Calculated properties

| Formula | Symmetry | Case | Theory | Remark | Result | observed |
|---|---|---|---|---|---|---|
| CaLaSe$_2$ | P4/mmm | neutral Ca antisite on the La site, relative to the pure elements, supercell of 32 atoms | r²SCAN+SOC | doubtful: it includes the strain energy of another functional's geometry | E$_f$ -0.16 eV | - |
| Ni$_3$C | P6$_3$22 | Ni-site Pd, 1 in every 18 substituted | SevenNet-0 (machine-learned potential) | - | energy of substitution 0.50 eV | - |
| Li$_2$TeI$_6$ | R-3 | 2D sheet, thickness of 2 layers | r²SCAN+rVV10+SOC | - | energy of cleavage 0.22 J m⁻² | - |
| NbCr | Pm-3m | (110) surface plane, 10.8 Å thin film | hybrid DFT (HSE06) | - | computed bandgap 0.00 eV | - |
| MgHfAs$_2$ | R3m | - | DFT (PBEsol) | without LO-TO splitting | highest-frequency Γ mode without LO–TO splitting 235 cm-1 | - |
| Pt$_2$In$_3$ | P-3m1 | In-site Na (6-fold site), 1 in every 18 substituted | r²SCAN+rVV10 | - | electronic DOS in a window of about ±0.4 eV centered on the Fermi energy 0.224 states/eV per atom | - |
| K$_2$MnCl$_4$Br$_2$ | I4/mmm | - | vdW-DF-C09 | - | magnetization M 0.33 μB/atom | - |
| Ga4NP2As | Pmm2 | neutral P-on-N antisite, 32-atom cell, from the pure elements | DFT (r2SCAN) | - | E$_f$ -1.04 eV | - |
| ordered ZnS$_{0.5}$Se$_{0.5}$ | Pmm2 | S-site Te (site 1 of 3), 1 in every 6 substituted | DFT (r2SCAN) | - | energy of substitution 1.08 eV | - |
| orthorhombic CaGe$_2$O$_5$ | - | Ca-site Cd, 1 in every 4 substituted | r²SCAN+rVV10 | doubtful: it includes the strain energy of another functional's geometry | energy of substitution 4.70 eV | - |
| V4AuCuC2 | P-6m2 | neutral V vacancy (site 2 of 2), 32-atom cell | DFT (r2SCAN) | - | average outward displacement of the defect's nearest neighbors 0.027 Å; maximum atomic displacement in the host lattice 0.080 Å | - |
| RhPtCuAl | F-43m | - | DFT-LDA | - | electronic DOS in a window of about ±0.4 eV centered on the Fermi energy 0.423 states/eV per atom | - |
| ordered In$_{0.6}$Al$_{0.4}$P | C2 | (100) surface plane, 4.5 Å thin film | DFT (r2SCAN) | - | surface energy 1.12 J m⁻² | - |
| GaAl$_4$As$_3$Sb$_2$ | I-4m2 | (100) surface plane, 6.2 Å thin film | hybrid DFT (HSE06) | - | computed minimum direct energy gap 0.857 eV | - |
| Cs2Zn3S4 | Ibam | neutral Zn vacancy (site 1 of 2), 36-atom cell | DFT (PBEsol) | - | M$_{tot}$ per cell 1.998 Bohr magnetons; largest local spin magnetic moment μ$_{spin}$ 0.249 Bohr magnetons | - |
| CsInVCl$_6$ | P312 | (11-20) surface plane, 9.8 Å thin film | PBEsol+SOC | not the ground state; doubtful: the cells may differ in a second way, such as a distortion that only some of them made, so their differences needn't come from the stated change | largest local spin magnetic moment μ$_{spin}$ 2.381 Bohr magnetons | - |
| TiAgIn | P63/mmc | - | HSE12s | - | computed bandgap 0.00 eV | - |
| UB$_2$O$_6$ | C2 | 2D sheet, 1 ML | LDA+U+SOC | - | VBM depth below vacuum 8.32 eV | - |
| Ti$_3$Ga | - | (111)-oriented film, ~9 Å thick, outermost Ga replaced by Au | DFT (r2SCAN) | - | computed bandgap 0.00 eV | - |
| PdGeSe$_4$ | P2/m | - | rVV10 | - | bulk modulus K 40 GPa | - |
| 14H-PbI$_2$ | P3m1 | - | PET-OMat-S (machine-learned potential) | doubtful: it includes the strain energy of another functional's geometry | formation energy -0.79 eV per atom | PbI2 (trigonal, P-3m1): formation enthalpy = -175.5 kJ/mol (298 K) |
| Fe$_4$Al$_3$Si | P4/mmm | (110) surface plane, 6.0 Å thin film | DFT (r2SCAN) | doubtful | WF 4.66 eV | - |
| Pt3Ge2Si2 | C2/m | - | DFT (r2SCAN) | - | a-axis lattice constant 12.29 Å; b-axis lattice constant 3.791 Å; c-axis lattice parameter 5.115 Å; ρ$_{calc}$ 11.23 g cm⁻³; average distance from each atom to its closest neighbor 2.427 Å; β angle of the conventional unit cell 102.5 degrees | - |
| MnFe$_4$ | Fmmm | - | HSEsol | - | electronic DOS in a window of about ±0.2 eV centered on the Fermi energy 0.519 states/eV per atom; spin polarization around the Fermi energy -47.08 %; largest local spin magnetic moment μ$_{spin}$ 2.875 Bohr magnetons | - |
| InMn$_2$Rh$_3$ | P4/mmm | - | optB88-vdW | - | electronic DOS in a window of about ±0.4 eV centered on the Fermi energy 0.701 states/eV per atom; spin polarization around the Fermi energy 59.98 %; largest local spin magnetic moment μ$_{spin}$ 3.496 Bohr magnetons | - |
| Pt$_3$Al | P4/mbm | Pt-site Na (site 3 of 3), 8.33% Na substitution | DFT (r2SCAN) | - | electronic DOS in a window of about ±0.4 eV centered on the Fermi energy 0.431 states/eV per atom | - |
| In$_3$AlN$_3$P | P3m1 | N-site C (next to 1 Al), 1 in every 12 substituted | r²SCAN+D4 | - | energy of substitution 2.44 eV | - |
| HfPd$_2$Au | P4/mmm | (110) surface plane, 12.1 Å thin film | hybrid DFT (HSE06) | - | computed bandgap 0.00 eV | - |
| beta-TeI | C2/m | neutral I antisite on the Te site (3-fold site), 24-atom host supercell | DFT (PBEsol) | - | computed largest energy gap near the Fermi level 0.358 eV; computed E$_{gap}$ (HOMO-LUMO) 0.000 eV | undoped TeI (β, C2/m): band gap = 0.78 eV (single crystal, thermal gap from conductivity, electrical conductivity vs temperature) |
| Pt$_5$Ni$_3$ | P4/mmm | - | DFT (r2SCAN) | doubtful: it includes the strain energy of another functional's geometry | formation energy -0.12 eV per atom | - |
| CaInBr$_3$ | - | (010)-oriented film, ~14 Å thick, outermost In replaced by Li | DFT (PBEsol) | - | E$_{vac}$ − E$_{CBM}$ 2.85 eV | - |
| TiNb4C4 | I4/m | neutral Ti-on-Nb antisite, 36-atom cell, from the pure elements | BEEF-vdW | doubtful: it includes the strain energy of another functional's geometry | E$_f$ -0.60 eV | - |